Simulation summary

According to optB88-vdW//r2SCAN+rVV10, RuO4 adsorbed on a full inhibitor layer of isopropanol (bound by iPrOH → C3H7O* + ½ H2; 3.4 per nm²), less one molecule per cell, on clean Cu(111) (1.48 nm² surface unit cell) (remark: not checked against measurements; the inhibitors move aside, over an unknown barrier) has a molecular adsorption energy (negative if bound) of -2.86 eV.
At the transition-state theory on rev-vdW-DF2//r2SCAN+rVV10 level, H2 adsorbed on a full inhibitor layer of butyltrihydroxysilane (bound by Si(nBu)(OH)3 → SiC4H11O3* + ½ H2; 5.6 per nm²) on bare TiN(100) (1.78 nm² cell) (remark: r2SCAN+rVV10 missed its lab check on layers' densities and losses) shows a log10 of the molecular desorption rate constant in s⁻¹ at 150 °C of 12.0, a log10 of the molecular desorption rate constant in s⁻¹ at 250 °C of 11.9, a log10 of the molecular desorption rate constant in s⁻¹ at 350 °C of 11.9 and a log10 of the molecular desorption rate constant in s⁻¹ at 450 °C of 11.8.
According to r2SCAN+rVV10, the reaction Mo(PhEt)2 → C16H19Mo* + H* (by C-H scission, with the H going to the surface's N; Mo(PhEt)2 = bis(ethylbenzene)molybdenum) on bare cubic TaN(100), distorted (1.54 nm² surface unit cell) (remark: this method missed its lab check on barriers; a higher saddle may lie on the way; a structure isn't fully relaxed; the adsorbed molecule has a nearly broken bond; the ideal slab's distortion is peculiar to this cell) has a ΔE‡ (from the adsorbed state) of 0.72 eV.
At the HSE06-D3(BJ)//r2SCAN+rVV10 level, the reaction O-[C4H12NSi]* + MoCl5 → O-MoCl4* + [C4H12NSi]Cl at a full inhibitor layer of bis(dimethylamino)dimethylsilane (bound by SiMe2(NMe2)2 + H* → SiC4H12N* + C2H7N; 2.0 per nm²) on Mo native oxide, modeled as a-MoO3 with 4.1 OH/nm² (1.46 nm² surface unit cell) (remark: not checked against measurements; a structure isn't fully relaxed; one patch of a glass that a learned potential made) shows a ΔE‡ (from the adsorbed state) of 0.77 eV.
According to transition-state theory on r2SCAN+rVV10, RuO4 adsorbed on a full inhibitor layer of (dimethylamino)dimethyl(octyl)silane (bound by SiMe2(nOct)(NMe2) + H* → SiC10H23* + C2H7N; 2.8 per nm²) on amorphous SiO2 with 4.1 OH per nm² (1.45 nm² cell, gas at 10 Pa) (remark: not checked against measurements; one patch of a glass that a learned potential made; the slab has a lower form; with estimated vibrations) has a log10 θ_eq of the intact molecule at 250 °C, neglecting reactions of -5.9.
At the r2SCAN+rVV10 level, MoO2Cl2 adsorbed on a full inhibitor layer of 3-hexyne (bound by hexyne + H* → C6H11*; 2.8 per nm²) on wz-CoO(0001) with 5.7 bridging OH nm⁻², as a model of the native oxide on cobalt (1.40 nm² surface unit cell) (remark: not checked against measurements) shows a molecular adsorption energy (negative if bound) of -0.49 eV.
According to rev-vdW-DF2//r2SCAN+rVV10, the reaction [C2H5O]* + Hf(NEtMe)4 → NEtMe* + [C2H5O]Hf(NEtMe)3 (Hf(NEtMe)4 = tetrakis(ethylmethylamido)hafnium) at a full inhibitor layer of ethanol (bound by EtOH + OH* → C2H5O* + H2O; 5.9 per nm²) on OH-terminated amorphous HfO2 (6.7 OH nm⁻²) (1.19 nm² surface unit cell) (remark: not checked against measurements; one patch of a glass that a learned potential made) has a ΔE_rxn (separated reactants → adsorbed products) of -0.10 eV and a reaction energy from the separated reactants to the separated products of 0.40 eV.
At the transition-state theory on optB88-vdW//r2SCAN+rVV10 level, HfCl4 adsorbed on a full inhibitor layer of (3-aminopropyl)triethoxysilane (bound by APTES → SiC9H22NO3* + H*; 1.7 per nm²) on amorphous Si3N4 surface with 4.3 NH2 nm⁻² and 4.3 NH nm⁻² (1.16 nm² surface unit cell) (remark: not checked against measurements; one patch of a glass that a learned potential made; the reference layer relaxed to a lower form; the slab has a lower form; with estimated vibrations) shows an activation energy for molecular desorption from the Arrhenius equation at 250 °C of 1.76 eV, a log10 of the molecular desorption rate constant in s⁻¹ at 150 °C of -3.9, a log10 of the molecular desorption rate constant in s⁻¹ at 250 °C of 0.2 and a log10 of the molecular desorption rate constant in s⁻¹ at 350 °C of 2.9.